Crystal & Case & Functional & Remark & Energy of the transition state relative to the gas-phase reactant [eV] \\
\hline
the reaction MoH2Cp2* → MoH2(cyclo[CCHCHCHCH])(Cp)* + H* on Mo(110) precovered with 10.3 CO per nm² & 1.75 nm² cell & optB88-vdW//rev-vdW-DF2 & the same calculation in rev-vdW-DF2 missed its lab check on clean surfaces' barriers; the barrier may be far too high, as the path may not begin at the reactant's lowest pose; any barrier to entering the layer is left out & -0.72 \\
the reaction CH3OH* → CH3O* + H* on Ru(0001) precovered with 0.6 cymene per nm² & 1.59 nm² cell, cymene: p-cymene & rev-vdW-DF2 & this method missed its lab check on clean surfaces' barriers; any barrier to entering the layer is left out & -0.01 \\
the reaction cyclo[CH2CH2CH2CH2CH2CH2]* → cyclo[CH2CH2CH2CH2CH2CH]* + H* on Ir(100) & - & RPBE//rev-vdW-DF2 & - & 0.89 \\
reaction Rh(cod)(Cp)* → Rh(cyclo[CCHCHCHCH])(cod)* + H* on Rh(111) precovered with 7.6 CO per nm² & 1.57 nm² cell, cod: 1,5-cyclooctadiene & r²SCAN+rVV10//rev-vdW-DF2 & the same calculation in rev-vdW-DF2 missed its lab check on clean surfaces' barriers; any barrier to entering the layer is left out; the slab's lower magnetic state isn't used & -1.95 \\